Calculated properties

## Si, N–Sn complex (N_Si–Sn_Si), charge 0, spin 1/2, about C3v symmetry, nucleus: Si with 4 Si at 2.34 to 2.36 Å, 3.94 Å from the atom with the most spin, mean of 3 alike
HSE06 hybrid DFT results
atomic spin population (Voronoi partitioning): 0.026 electrons
atomic s spin population ρs (PAW sphere): 0.002 electrons
PAW-sphere p spin population of the atom: 0.005 electrons
d-orbital spin population in the atom's PAW sphere: 0.002 electrons